## CdSe in R3m, -1% uniaxial strain along [1-100]
r2SCAN results
remark: without LO-TO splitting
maximum zone-center phonon frequency (no LO-TO splitting): 199 cm⁻¹

## MgCd3STe3 in Amm2, on the lattice of MgZn3STe3
PET-OMat-S (machine-learned potential) results
remark: without LO-TO splitting
maximum zone-center phonon frequency (no LO-TO splitting): 330 cm⁻¹

## Hg2Te2Se3S in Cm, +1.5% biaxial strain in the (001) plane
rVV10 results
remark: without LO-TO splitting
maximum zone-center phonon frequency (no LO-TO splitting): 269 cm⁻¹

## CdZn6S7 in R3m
PET-OMat-S (machine-learned potential) results
remark: without LO-TO splitting
maximum zone-center phonon frequency (no LO-TO splitting): 331 cm⁻¹

## Co2AlSi2 in P-3m1, +3% biaxial strain in the (0001) plane
HSE06 results
remark: without LO-TO splitting
maximum zone-center phonon frequency (no LO-TO splitting): 452 cm⁻¹

## cubic ReO3 in Pm-3m, at 3 GPa
PET-OMAD-S (machine-learned potential) results
remark: without LO-TO splitting
maximum zone-center phonon frequency (no LO-TO splitting): 734 cm⁻¹

## HgZnTe2 in I-42d
Stillinger-Weber (force field) results
remark: without LO-TO splitting
maximum zone-center phonon frequency (no LO-TO splitting): 263 cm⁻¹

## Sc2SiTe in R-3m
PBEsol results
remark: without LO-TO splitting
maximum zone-center phonon frequency (no LO-TO splitting): 322 cm⁻¹

## Ca2MgAsSb in Cmc21, at 2 GPa
PBEsol results
remark: without LO-TO splitting
maximum zone-center phonon frequency (no LO-TO splitting): 295 cm⁻¹

## Ti4CrC4 in I4/m
r2SCAN results
remark: without LO-TO splitting
maximum zone-center phonon frequency (no LO-TO splitting): 717 cm⁻¹

## B3P2Sb in P-4m2
HSE06 results
remark: without LO-TO splitting
maximum zone-center phonon frequency (no LO-TO splitting): 783 cm⁻¹

## Hf2NbMo3 in R-3m
PET-OMAD-S (machine-learned potential) results
remark: without LO-TO splitting
maximum zone-center phonon frequency (no LO-TO splitting): 322 cm⁻¹

## rhombohedral GdOF
MACE-MPA-0+D3(BJ) (machine-learned potential) results
remark: without LO-TO splitting
maximum zone-center phonon frequency (no LO-TO splitting): 449 cm⁻¹

## InAl3As2Sb2 in R3m, +1.5% biaxial strain in the (0001) plane
HSE06 results
remark: without LO-TO splitting
maximum zone-center phonon frequency (no LO-TO splitting): 363 cm⁻¹

## BaAgBiS3 in P21/m
PET-MAD-S 1.6 (machine-learned potential) results
remark: without LO-TO splitting
maximum zone-center phonon frequency (no LO-TO splitting): 256 cm⁻¹

## LiZnSO4F in C2/c
SevenNet-l3i5 (machine-learned potential) results
remark: without LO-TO splitting
maximum zone-center phonon frequency (no LO-TO splitting): 1076 cm⁻¹

## AlSiCN in P3m1
PET-OMAD-S (machine-learned potential) results
remark: without LO-TO splitting
maximum zone-center phonon frequency (no LO-TO splitting): 788 cm⁻¹

## CdI2-type TiTe2, +0.5% uniaxial strain along [1-100]
LDA results
remark: without LO-TO splitting
maximum zone-center phonon frequency (no LO-TO splitting): 277 cm⁻¹

## Pd6Au2Zn3Cd in I4mm
PBEsol results
remark: without LO-TO splitting
maximum zone-center phonon frequency (no LO-TO splitting): 223 cm⁻¹

## Cd4SSe2Te in R3m, +2% biaxial strain in the (10-10) plane, other dimensions held
MACE-MPA-0 (machine-learned potential) results
remark: without LO-TO splitting
maximum zone-center phonon frequency (no LO-TO splitting): 234 cm⁻¹

## Au2CrO2 in P-3m1, +1% biaxial strain in the (0001) plane
CHGNet 0.3.0 (machine-learned potential) results
remark: without LO-TO splitting
maximum zone-center phonon frequency (no LO-TO splitting): 484 cm⁻¹

## Cr5Pt in Cmmm
PET-OMat-S (machine-learned potential) results
remark: without LO-TO splitting
maximum zone-center phonon frequency (no LO-TO splitting): 280 cm⁻¹

## VP2 in C2/m, +1.6% uniaxial strain along [001]
r2SCAN results
remark: without LO-TO splitting
maximum zone-center phonon frequency (no LO-TO splitting): 439 cm⁻¹

## CaLaNi2Si4 in Amm2, at 4 GPa
PBEsol results
remark: without LO-TO splitting
maximum zone-center phonon frequency (no LO-TO splitting): 423 cm⁻¹